Within r2SCAN+rVV10 with HSE06 band edges, a film of orthorhombic ZnSb (010) on skutterudite IrAs₃ (110) is found to have a valence band discontinuity ΔE_v (positive if higher in the film) of -0.604 eV and a conduction band discontinuity ΔE_c (positive if higher in the film) of -0.668 eV. fcc Pt (100) on top of tetragonal Ba₃In₂O₆ (001) was studied in r2SCAN+rVV10, where its shortest interfacial contact distance equals 2.10 Å and its dipole potential step across the interface equals 2.81 eV. orthorhombic Ti₃B₄ (001) on top of rhombohedral RbLaO₂ (0001) was studied in r2SCAN+rVV10 (remark: this method failed a lab check: work of separation), where its interfacial work of separation equals 0.237 J m⁻². CsY₂F₇ (Cmmm) was studied in r2SCAN, harmonic, where its r2SCAN frequency of the lowest optical mode at Γ (negative values denote imaginary frequencies) equals 51 cm⁻¹, its ω_max(Γ) (r2SCAN, no LO-TO splitting) equals 489 cm⁻¹, its ω_min at cell-doubling q-points (r2SCAN, negative if imaginary) equals 8 cm⁻¹, its largest imaginary phonon frequency (r2SCAN, given as negative, 0 if none) equals 0 cm⁻¹, its maximum phonon wavenumber at the r2SCAN level equals 533 cm⁻¹ and its r²SCAN mean phonon frequency equals 225 cm⁻¹. F-43m GaSb(110) on P4/nmm LaCuOSe(100) was studied in r2SCAN+rVV10, where its interfacial work of separation equals 0.509 J m⁻², its shortest interfacial contact distance equals 2.61 Å and its dipole potential step across the interface equals 0.913 eV. 1L-W₀.₅Mo₀.₅Te₂/1L-WSSe was studied in r2SCAN+rVV10 with HSE06 band edges, where its conduction band discontinuity ΔE_c (positive if higher in the top layer) equals -0.321 eV. Within r2SCAN+rVV10, monoclinic MoO₂ (101̄) on top of rhombohedral LiCoO₂ (0001) is found to have a shortest interfacial contact distance of 2.03 Å and a dipole potential step across the interface of 2.48 eV. Within r2SCAN+rVV10 with HSE06 band edges, a film of fluorite-type PtIn₂ (111) on cubic Rb₂O (111), fit 3 (remark: this method failed a lab check: a barrier's change between two metals on one substrate) is found to have an n-type Schottky barrier of 2.02 eV and a p-type Schottky barrier of 0.722 eV. Within r2SCAN+rVV10, fcc Ni (100) on top of tetragonal HfO₂ (100), fit 3 is found to have a shortest interfacial contact distance of 2.06 Å and a dipole potential step across the interface of 1.65 eV. Within r2SCAN+rVV10 with HSE06 band edges, a film of orthorhombic CaTiO₃ (100) on SiC (110) [F4̄3m] is found to have a valence band discontinuity ΔE_v (positive if higher in the film) of -2.71 eV and a conduction band discontinuity ΔE_c (positive if higher in the film) of -1.01 eV. a film of trigonal ZrS₂ (0001) on cubic CaTe (100), fit 2 was studied in r2SCAN+rVV10 with HSE06 band edges, where its valence band discontinuity ΔE_v (positive if higher in the film) equals -1.39 eV and its conduction band discontinuity ΔE_c (positive if higher in the film) equals -1.74 eV. Within r2SCAN+rVV10 with HSE06 band edges, I41md NbAs(103) on Pnma NdBO3(100), fit 2 (remark: this method failed a lab check: a barrier's change between two metals on one substrate; 4f levels left out) is found to have an n-type Schottky barrier of 2.49 eV and a p-type Schottky barrier of 3.93 eV. Within r2SCAN+rVV10, P63/mmc Mg(0001) on C2/c Ba2ZnO3(010) (remark: this method failed a lab check: work of separation) is found to have an interfacial work of separation of 0.284 J m⁻². Within r2SCAN, S in Cu at 900 K is found to have a segregation free energy at grain boundaries (ΔF_seg) of -0.905 eV, a GB segregation energy at the energetically preferred site of -1.27 eV and a solute misfit volume of 3.91 Å^3. the VCrSi₄ (121) surface (P2) was studied in r2SCAN, where its γ_surf equals 1.93 J m⁻². an In₀.₇₅Ga₀.₂₅As₀.₅P₀.₅/Al₀.₇₅In₀.₂₅As heterostructure on InP(001) was studied in HSE06 + spin-orbit coupling, where its conduction band discontinuity ΔE_c (positive if higher in the second layer) equals 0.687 eV, its valence band discontinuity ΔE_v (positive if higher in the first layer) equals 0.105 eV, its calculated band gap E_g of the first layer equals 0.960 eV and its calculated band gap E_g of the second layer equals 1.75 eV. tetragonal Ta₂B (211) on top of cubic VH₂ (110), fit 2 was studied in r2SCAN+rVV10, where its interfacial work of separation equals 3.84 J m⁻², its shortest interfacial contact distance equals 1.90 Å and its contact potential difference equals 0.695 eV. Within r2SCAN+rVV10, trigonal AgScSe₂ (0001) on top of TiO₂ (110) [P4₂/mnm], fit 2 is found to have an interfacial work of separation of 0.638 J m⁻², a shortest interfacial contact distance of 2.19 Å and a dipole potential step across the interface of -1.18 eV. a film of rhombohedral BaTiO₃ (112̄0) on tetragonal AlInP₂ (100) [zincblende (110)] was studied in r2SCAN+rVV10 with HSE06 band edges, where its valence band discontinuity ΔE_v (positive if higher in the film) equals -3.59 eV and its conduction band discontinuity ΔE_c (positive if higher in the film) equals -2.11 eV. 1L-BiOI/Ir (111) was studied in r2SCAN+rVV10 with HSE06 band edges (remark: this method failed a lab check: a barrier's change between two contacts, against spectra), where its n-type Schottky barrier equals -0.277 eV and its p-type Schottky barrier equals 2.33 eV. Pm-3n Mo3Ga(100) on P-1 CaGe2O5(100) was studied in r2SCAN+rVV10 (remark: this method failed a lab check: work of separation), where its interfacial work of separation equals 2.32 J m⁻². Within r2SCAN+rVV10 with HSE06 band edges, 1L-Bi₂Te₂Se/1L-PtSeTe (remark: unreliable, as it has next to no gap) is found to have a conduction band discontinuity ΔE_c (positive if higher in the top layer) of -1.17 eV. the InGaP₂ (110)/NiAs interface was studied in r2SCAN, where its interfacial energy γ equals 0.748 J m⁻². Within r2SCAN, wurtzite-derived Mg2SbN3 (Cmc21) is found to have a modulus of rigidity of 65 GPa and a modulus of elasticity of 165 GPa. cubic BaO (100) on top of rock-salt LiF (100) was studied in r2SCAN+rVV10, where its interfacial work of separation equals 0.630 J m⁻², its shortest interfacial contact distance equals 2.01 Å and its dipole potential step across the interface equals -0.999 eV. Within r2SCAN+rVV10 with HSE06 band edges, P4/nmm SnO(001) on P-4m2 Ga2AsP(112) [zincblende (110)], fit 4 is found to have a valence band discontinuity ΔE_v (positive if higher in the film) of 0.718 eV and a conduction band discontinuity ΔE_c (positive if higher in the film) of -0.800 eV. hexagonal Be (101̄0) on top of orthorhombic Zr₂Se (100) was studied in r2SCAN+rVV10, where its interfacial work of separation equals 2.17 J m⁻², its shortest interfacial contact distance equals 2.29 Å and its contact potential difference equals 0.686 eV. Within r2SCAN+rVV10, tetragonal SmSF (001) on top of cubic Si (100) is found to have an interfacial work of separation of 1.13 J m⁻², a shortest interfacial contact distance of 2.34 Å and a dipole potential step across the interface of -0.385 eV. a film of rhombohedral Bi₂GeTe₄ (0001) on orthorhombic GeS (100) was studied in r2SCAN+rVV10 with HSE06 band edges, where its valence band discontinuity ΔE_v (positive if higher in the film) equals 0.0346 eV and its conduction band discontinuity ΔE_c (positive if higher in the film) equals -1.31 eV. Within r2SCAN+rVV10, 2L-Nb₂PtS₆ (remark: this method failed a lab check: work of separation) is found to have a work of adhesion of 0.351 J m⁻². a film of trigonal Rb₂PtC₂ (112̄0) on tetragonal CuGaS₂ (103) was studied in r2SCAN+rVV10 with HSE06 band edges, where its valence band discontinuity ΔE_v (positive if higher in the film) equals 0.466 eV and its conduction band discontinuity ΔE_c (positive if higher in the film) equals -0.230 eV. 1L-BiOCl/In (001) was studied in r2SCAN+rVV10 with HSE06 band edges (remark: this method failed a lab check: a barrier's change between two contacts, against spectra), where its p-type Schottky barrier equals 3.81 eV.